First-principles data

K2Al2As2O (P-1) was studied in HSE06 (remark: doubtful), where its directional harmonic mean hole mass ⟨1/m$_h$*⟩⁻¹ equals 0.442 m_0. A 2D sheet of ZrSe$_2$ (R$\bar{3}$m) (1-layer slab) was studied in vdW-DF-cx, where its directional harmonic mean hole mass ⟨1/m$_h$*⟩⁻¹ equals 0.173 m_0. Within rVV10, a sheet of NaH3O2 (Pbca) (2 layers) (remark: doubtful) is found to have a directional harmonic mean hole mass ⟨1/m$_h$*⟩⁻¹ of 7.015 m_0. Within rev-vdW-DF2, InGaSe2 (P3m1) (remark: doubtful: the gap is so narrow that the bands may be inverted) is found to have a directional harmonic mean hole mass ⟨1/m$_h$*⟩⁻¹ of 0.080 m_0. Within r2SCAN+D3(BJ), KRbCd$_2$F$_6$ (Fm$\bar{3}$m) (remark: doubtful) is found to have a directional harmonic mean hole mass ⟨1/m$_h$*⟩⁻¹ of 0.919 m_0. Within EV93, In4AlAs2Sb3 (Imm2) (remark: doubtful: the gap is so narrow that the bands may be inverted) is found to have a directional harmonic mean hole mass ⟨1/m$_h$*⟩⁻¹ of 0.058 m_0. Sb$_6$TeO$_{12}$ (R$\bar{3}$) was studied in r2SCAN+D3(BJ) (remark: doubtful), where its directional harmonic mean hole mass ⟨1/m$_h$*⟩⁻¹ equals 1.857 m_0. Within SCAN+rVV10, Na$_2$Pb$_2$S$_3$ (C2/m) is found to have a directional harmonic mean hole mass ⟨1/m$_h$*⟩⁻¹ of 0.443 m_0. Within r2SCAN+rVV10, ScBi$_2$SbTe$_6$ (Pm) is found to have a directional harmonic mean hole mass ⟨1/m$_h$*⟩⁻¹ of 0.226 m_0. Within PBEsol, Rb3AuI2 (I4/mmm) is found to have a directional harmonic mean hole mass ⟨1/m$_h$*⟩⁻¹ of 1.805 m_0, a Hill-averaged shear modulus G$_H$ of 5.17 GPa, an aggregate Young's modulus Y (VRH) of 13.39 GPa, an elastic modulus C$_{11}$ of 17.70 GPa and an elastic modulus C$_{12}$ of 12.48 GPa. LuSbO4 (P4/nbm) was studied in TASK, where its directional harmonic mean hole mass ⟨1/m$_h$*⟩⁻¹ equals 2.245 m_0. Within HSE06, KAg2VO4 (I-42m) is found to have a directional harmonic mean hole mass ⟨1/m$_h$*⟩⁻¹ of 1.212 m_0. Within SCAN, HfTeHI (R3m) is found to have a directional harmonic mean hole mass ⟨1/m$_h$*⟩⁻¹ of 0.604 m_0. Nb$_2$O$_5$ (P2$_1$/m) was studied in r2SCAN+D3(BJ), where its directional harmonic mean hole mass ⟨1/m$_h$*⟩⁻¹ equals 3.597 m_0. Within r²SCAN, LaSbO$_4$ (C2/c) (remark: doubtful) is found to have a directional harmonic mean hole mass ⟨1/m$_h$*⟩⁻¹ of 2.000 m_0. K2Sb2STe3 (P1) was studied in r²SCAN (remark: doubtful), where its directional harmonic mean hole mass ⟨1/m$_h$*⟩⁻¹ equals 1.208 m_0.